We ran DFT (PBEsol) on Cu3In2AlO6 [C2/m, No. 12] (ε_biax = +1% in the (001) plane) and found that its mean electron effective mass is 0.50 m_e.
When ordered ZnSe0.25Te0.75 [R3m, No. 160] (+0.75% [0001] uniaxial strain) is calculated with DFT (PBE), the energy relative to the unstrained cell is 0.337 meV/atom and the uniaxial stress, positive in tension is 0.578 GPa.
We ran WC on NaCl-type barium telluride (+3.6% [001] uniaxial strain) and found that its computed smallest direct gap is 1.819 eV.
When In3Li5O4 [Cm, No. 8] is calculated with MACE-MPA-0 (machine-learned potential), the lowest optical phonon at the zone centre (negative if imaginary) is -77.40 cm⁻¹.